Calculated properties

compound; space group; case; functional; remark; result
orthorhombic Ca2MgBi2; Cmc21; -; r2SCAN + SOC; The undoped crystal's own electrons and holes change the coefficient by 10 μV/K or more up to 10¹⁸ per cm³ at 300 K, up to 10¹⁹ at 600 K and up to 10¹⁹ at 900 K, and the second set's often at heavier doping and lower temperature too. Those values, of which some even have their sign reversed, hang on the gap, and on giving electrons and holes the same relaxation time. r2SCAN usually makes a gap too narrow. HSE06 gives these bands a gap of 0.20 eV; thermopower S (undoped, T = 600 K) -1 uV/K
monoclinic SiPN3; P21; -; r²SCAN; -; m* (hole polaron) 3.3 m0
tetragonal CuAu4Zn4; I4/mmm; -; r²SCAN; -; "electric field gradient (EFG) V_zz at gold nuclei -4.31 ×10²¹ V/m²; gold electric field gradient (EFG) asymmetry parameter 0.44"
trigonal CaMn(PO4)2; P-3; -; r2SCAN + SOC; -; "Mn orbital magnetic moment (spin quantization axis along c) -0.015 Bohr magnetons; manganese orbital moment m_orb for S ∥ a -0.016 Bohr magnetons"
orthorhombic YGe3(010)/tetragonal MoB(001) interface; -; -; r2SCAN+rVV10; the work of separation and contact potential missed their lab checks; "separation work 2.78 J/m^2; contact potential difference 0.30 eV"
trigonal KCdZn2(BO3)2F; P-31c; T/K = 300; r²SCAN; -; 100 × κ_C/(κ_P + κ_C) 23
R-3m Bi2Te2Se(0001) on R-3m MgAl2Se4(0001); -; -; r2SCAN+rVV10 with HSE06 band edges; this method missed its lab check; "valence band offset ΔE_v (positive if lower in MgAl2Se4) -0.06 eV; conduction band offset ΔE_c (positive if lower in MgAl2Se4) -1.77 eV"
orthorhombic LiHgI; Cmcm; -; r2SCAN+rVV10; -; "electric field gradient (EFG) V_zz at lithium nuclei 0.019 ×10²¹ V/m²; lithium electric field gradient (EFG) asymmetry parameter 0.01; abs(C_Q) for Li 0.018 MHz; highest ν_NQR(Li) 0.009 MHz; electric field gradient (EFG) V_zz at mercury nuclei -12.5 ×10²¹ V/m²; mercury electric field gradient (EFG) asymmetry parameter 0.89"
half-Heusler DyNiSb; -; -; r²SCAN; -; polaron mass for electrons 0.72 m0
orthorhombic CrRh2Ir; Ama2; -; r2SCAN + SOC; -; "local orbital moment on Cr with [1 0.19 0] as the spin quantisation axis 0.035 Bohr magnetons; local orbital moment on Ir with [1 0.19 0] as the spin quantisation axis 0.041 Bohr magnetons; Ir orbital magnetic moment (spin quantization axis along c) 0.026 Bohr magnetons"
rhombohedral Ba6PtS; R-3; -; r²SCAN; -; total DOS at the Fermi energy calculated with SOC 0.40 per eV per atom
tetragonal Cs2ReI5Br; I4mm; -; r2SCAN + SOC; -; "Re orbital magnetic moment (spin quantization axis along c) 0.046 Bohr magnetons; Re orbital moment for magnetization along [110] 0.016 Bohr magnetons; Br orbital moment for magnetization along [110] 0.014 Bohr magnetons"
trigonal Ce2(CN2)N2; P-3m1; T/K = 300; r²SCAN; -; "phonon thermal conductivity (κ_ph) 10 W m⁻¹ K⁻¹; lattice thermal conductivity κ_pure of isotopically pure material 10 W m⁻¹ K⁻¹; lattice thermal conductivity κ_L for 100 nm grains 6.8 W m⁻¹ K⁻¹; lattice component of thermal diffusivity 4.9 mm²/s; heat-capacity-weighted anharmonic phonon linewidth as a percentage of frequency 1.8"
tetragonal SrCa2BiN; P4/mmm; -; r2SCAN+rVV10 and r2SCAN; -; polaron mass for electrons 0.20 m0
tetragonal C16H6O10Ti2; I4122; T/K = 300; r2SCAN+rVV10; -; "% of heat-carrying phonon scattering from 4ph processes 10; 100 × κ_C/(κ_P + κ_C) 32"
SrAu2Ge2; I4/mmm; -; r²SCAN; -; "electric field gradient (EFG) V_zz at gold nuclei -3.35 ×10²¹ V/m²; gold electric field gradient (EFG) asymmetry parameter 0.00"
monoclinic YCuSnSe3; P21/m; -; r²SCAN; -; "root mean square displacement (RMSD) of Sn along the crystallographic b axis at 298 K 0.155 Å; square root of the c-axis mean-square displacement (MSD) of Sn at 298 K 0.121 Å"
non-crystalline Al28Cu9Si21Zr42; -; -; r²SCAN; "a learned potential made the glass; the density missed its lab check"; "mean coordination by solid-angle shells 11.810; mean bond length by solid-angle shells 2.936 Å"
cubic Laves phase PuPt2; -; -; r²SCAN; -; "electric field gradient (EFG) V_zz at platinum nuclei -23.9 ×10²¹ V/m²; platinum electric field gradient (EFG) asymmetry parameter 0.08"
amorphous Al58Bi42 oxide; -; -; r²SCAN; a learned potential made the glass; dielectric constant κ (static) 18.267
monoclinic W2NiPt8; C2/m; -; r2SCAN + SOC; -; "MAE per unit volume 0.67 MJ/m³; magnetic anisotropy energy (MAE) 0.69 meV per magnetic atom"
monoclinic Sr2(CN2)Cl2; C2/m; substitutional cobalt impurity at the strontium site (Co_Sr); r2SCAN with HSE06 band edges; further charges may be stable; N_unpaired (q = -3) 2
orthorhombic Fe3Ni3Pt2; Pmmm; -; r2SCAN + SOC; -; "Pt orbital magnetic moment (spin quantization axis along c) 0.092 Bohr magnetons; platinum orbital moment m_orb for S ∥ a 0.086 Bohr magnetons"
Hf(0001) in contact with quartz-type SiO2(0001); -; -; r2SCAN+rVV10; -; interfacial spacing d 3.63 Å
monoclinic MgSeO3·2H2O; P21/c; T/K = 300; r²SCAN; -; κ_L along a in a single 100 nm grain 2.9 W m⁻¹ K⁻¹
hexagonal RhTe(10-10)/orthorhombic Sr2In2O5(100) interface; -; -; r2SCAN+rVV10; -; interface dipole potential 2.63 eV
hexagonal HfB2(0001)/trigonal BaMg2Bi2(0001) interface; -; -; r2SCAN+rVV10 with HSE06 band edges; this method failed a lab check: a barrier's change between two metals on one substrate; p-type Schottky barrier height 0.55 eV
YMn2Pd8; C2/m; -; r2SCAN + SOC; -; "Mn orbital moment for magnetization along the b axis 0.016 Bohr magnetons; Mn orbital moment for magnetization along [1 0 −4] 0.015 Bohr magnetons"
tetragonal Ti2Pt2InSb; I-42d; n-type conduction; HSE06 + SOC; -; "highest power factor normalised by the relaxation time at 300 K 13 ×10¹⁰ W/(m K² s); highest power factor normalised by the relaxation time at 600 K 30 ×10¹⁰ W/(m K² s); highest power factor normalised by the relaxation time at 900 K 43 ×10¹⁰ W/(m K² s)"
MgZn2N2; P-3m1; Al on Zn's site, in equilibrium with the phases into which the crystal would decompose; r2SCAN with HSE06 band edges; -; defect formation energy of the +1 charge state for E_F at the valence band edge -0.58 eV
Pbcn Mo2C(010) on Pnma YScO3(110); -; -; r2SCAN+rVV10; this method failed a lab check: work of separation; separation work 2.13 J/m^2
trigonal Mn3Nb6O11; P-3m1; -; r2SCAN + SOC; -; "MAE per unit volume -0.024 MJ/m³; magnetic anisotropy energy (MAE) -0.012 meV per magnetic atom"